Simulation summary

| crystal | symmetry | theory | elastic Debye temperature [K] |
|---|---|---|---|
| CaHfAu2 | #123 | GGA-PBEsol | 197.2 |